First-principles data

## HfTi2Ni2 (C2/m)
DFT (r2SCAN) results
bulk modulus: 140 GPa

## SeO2 (Ama2)
r2SCAN+rVV10 results
density: 4.42 g/cm³
energy above competing phases: 7 meV/atom
cohesive energy: 3.55 eV/atom
measured: SeO2 (downeyite, P42/mbc): density = 4.161 g/cm³ (X-ray)

## hexagonal Fe3GaSb (P-6m2, hexagonal)
DFT (r2SCAN) results
volume: 15.1 Å³/atom

## trigonal Bi2Zr9N6 (P-31m, trigonal)
DFT (r2SCAN) results
density: 7.90 g/cm³
cohesive energy: 6.30 eV/atom
states at Fermi level: 0.40 per eV per atom